First-principles data

formula; space group; functional; magnetization M [μB per atom]
rhombohedral CaB2S4; R3c, rhombohedral; DFT-r2SCAN; 0.0
monoclinic Al10W3Si2; Cm, monoclinic; DFT-PBE; 0.0
monoclinic BeLiBN2; Pc, monoclinic; DFT-r2SCAN; 0.0
cubic NaLaO2 (sodium lanthanum oxide); Fd-3m, cubic; DFT-r2SCAN; 0.0
trigonal GeAsTe2I; P3m1, trigonal; r²SCAN+rVV10; 0.0
tetragonal Si4BC5; I-4, tetragonal; DFT-r2SCAN; 0.0
tetragonal Cd2LiNa; P4/mmm, tetragonal; DFT-r2SCAN; 0.0
Cs2Au2Cl5; P-1; rev-vdW-DF2; 0.0
hexagonal CaBa2Br6; P-62m, hexagonal; r²SCAN+rVV10; 0.0
CaAlSi; P63/mmc; r²SCAN+rVV10; 0.0
tetragonal SnYTe2Se2; P4/nmm, tetragonal; r²SCAN+rVV10; 0.0
rhombohedral Na2BrCl5; R-3m, rhombohedral; r²SCAN+rVV10; 0.0